Calculated properties

crystal & space group & case & functional & remark & result \\
\hline
Ag5Au3 & P4/mmm & - & PET-MAD-S 1.6 (machine-learned potential) & - & Voigt–Reuss–Hill shear modulus 26.89 GPa; polycrystalline Young's modulus (Hill) 73.81 GPa; stiffness matrix element C11 139.5 GPa; stiffness matrix element C12 65.70 GPa; stiffness matrix element C13 84.90 GPa; stiffness matrix element C33 117.7 GPa \\
C14H14N4O4 & P-1 & +3% biaxial strain in the (100) plane & HSE06+D3 & - & maximum first-shell N–neighbour separation r$_{max}$ 1.415 Å \\
OF2 & Pnma & at 2 GPa & rev-vdW-DF2 & - & electron effective mass m* 1.89 m₀ \\
AlH$_{12}$NSi$_{3}$ & R3m, No. 160 & - & evGW@r2SCAN & - & calculated direct band gap 8.280 eV \\
Se$_{2}$Te$_{2}$TiZr & P$\bar{3}$m1, No. 164 & - & LDA & doubtful: it includes the strain energy of another functional's geometry & E$_{form}$ -1.02 eV/atom \\
K4CdAs2 & R-3m & - & PET-OMAD-S+D3(BJ) (machine-learned potential) & - & Voigt–Reuss–Hill shear modulus 7.20 GPa; polycrystalline Young's modulus (Hill) 19.04 GPa; stiffness matrix element C11 30.14 GPa; stiffness matrix element C12 10.77 GPa; stiffness matrix element C13 9.89 GPa; stiffness matrix element C33 39.24 GPa \\
N$_{2}$TeZr$_{2}$ & P$\bar{3}$m1, No. 164 & - & r2SCAN & - & V/N 16.8 Å³ per atom \\
Li$_{4}$S$_{6}$SiSn & P1, No. 1 & [100] axis strained uniaxially by +1.5% & r2SCANh & - & calculated direct band gap 3.591 eV; median optical transition energy 7.848 eV \\
Au$_{4}$CoGa & Cmmm, No. 65 & - & r2SCAN & - & net magnetization 0.33 μ_B/atom \\
Au$_{3}$CoNi$_{12}$ & P4/mmm, No. 123 & - & PET-OMat-S (machine-learned potential) & - & stiffness matrix element C44 97.84 GPa; ν$_{H}$ 0.327; longitudinal sound velocity v$_{l}$ (polycrystalline) 4.961 km s⁻¹; speed of sound (shear waves, polycrystal) 2.514 km s⁻¹; Debye characteristic temperature from elastic data 365.2 K \\
chalcopyrite AuInTe$_{2}$ & - & - & PBEsol & - & stiffness matrix element C44 22.61 GPa; ν$_{H}$ 0.357; longitudinal sound velocity v$_{l}$ (polycrystalline) 3.150 km s⁻¹; speed of sound (shear waves, polycrystal) 1.486 km s⁻¹; Debye characteristic temperature from elastic data 155.8 K \\
O$_{3}$PbZr & Amm2, No. 38 & [001] axis strained uniaxially by -1.5% & r2SCAN & - & calculated direct band gap 3.333 eV \\
Al$_{4}$HfNi$_{2}$Pt & R3m, No. 160 & - & SevenNet-0 (machine-learned potential) & - & Voigt–Reuss–Hill shear modulus 33.13 GPa; polycrystalline Young's modulus (Hill) 91.40 GPa; stiffness matrix element C11 213.8 GPa; stiffness matrix element C12 148.1 GPa; stiffness matrix element C13 93.61 GPa; stiffness matrix element C33 125.3 GPa \\
Li$_{10}$O$_{9}$Zn$_{4}$ & P4$_{2}$/nmc, No. 137 & (001) biaxial strain, ε = +0.5% & HSE06 & - & V/N 9.5 Å³ per atom \\
stibnite-type Bi$_{2}$S$_{3}$ & - & [001] axis strained uniaxially by -1% & r2SCAN+D3(BJ) & - & maximum first-shell Bi–neighbour separation r$_{max}$ 3.407 Å; average lateral strain 0.272 % \\
orthorhombic perovskite O$_{3}$SnSr & Pnma, No. 62 & [001], [010] shear strain component = +5.4% & LDA & - & electron effective mass m* 0.38 m₀ \\